Computed values

compound & system & method & remark & result \\
\hline
clean TiN (100) facet & reaction Ru(tmm)(CO)3 → Ru(tmm)(CO)2* + CO* (Ru(tmm)(CO)3 = tricarbonyl(trimethylenemethane)ruthenium) at a full inhibitor layer of butanoic acid (bound by nPrCOOH → C4H7O2* + ½ H2; 5.6 per nm²), less one molecule per cell,, 10 Pa gas pressure, 1.78 nm² cell & transition-state theory on rev-vdW-DF2//r2SCAN+rVV10 & not checked against measurements; a higher saddle may lie on the way; from a constrained structure, not a true saddle; with estimated vibrations & log10 of the reaction probability per surface collision at 250 °C -30.7 \\
bare (110) face of tungsten & MoO2Br2 adsorbed on a full inhibitor layer of bis(dimethylamino)dimethylsilane (bound by SiMe2(NMe2)2 → SiC4H12N* + C2H6N*; 1.3 per nm²), less one molecule per cell,, 10 Pa gas pressure, 1.48 nm² cell & transition-state theory on r2SCAN+rVV10 & not checked against measurements; with estimated vibrations & base-10 logarithm of the equilibrium fractional coverage of the intact adsorbate at 400 °C, without reactions 0.0 \\
amorphous HfO2 with 6.7 OH/nm² & diethylzinc adsorbed on a full inhibitor layer of (dimethylamino)trimethylsilane (bound by SiMe3(NMe2) + H* → SiC3H9* + C2H7N; 2.5 per nm²), slab cell with a surface area of 1.19 nm² & transition-state theory on rev-vdW-DF2//r2SCAN+rVV10 & not checked against measurements; one patch of a glass that a learned potential made; with estimated vibrations & log10 k_des (k_des in s⁻¹) for desorption of the intact molecule at 150 °C 12.8 \\
bare Ru(0001) & reaction Hf(NMe2)4 → Hf(NMe2)3* + NMe2* (Hf(NMe2)4 = tetrakis(dimethylamido)hafnium) at a full inhibitor layer of butyltrihydroxysilane (bound by Si(nBu)(OH)3 → SiC4H11O3* + ½ H2; 5.1 per nm²), 1.57 nm² cell, gas at 10 Pa & transition-state theory on rev-vdW-DF2//r2SCAN+rVV10 & not checked against measurements; a surface atom is drawn up, over an unknown barrier; from a constrained structure, not a true saddle; includes a rearrangement of the surface; its electronic state is in doubt; the final products' energy is unknown; the inhibitors move aside, over an unknown barrier; with estimated vibrations & log10 of the site-normalised net rate (s⁻¹) at 150 °C, parallel reactions not considered -82.3; log10 of the site-normalised net rate (s⁻¹) at 250 °C, parallel reactions not considered -67.8; log10 of the site-normalised net rate (s⁻¹) at 350 °C, parallel reactions not considered -58.0 \\